DFT results

F6 Na1 Pb1 Rb1 in P312, #149 by r²SCAN → maximum thickness-shear electromechanical coupling coefficient k² 1.1 %, largest thin-film transverse piezoelectric coefficient e31,f 0.13 C/m2, largest ratio of the squared effective piezoelectric coefficient e31,f to the absolute permittivity 0.4 GPa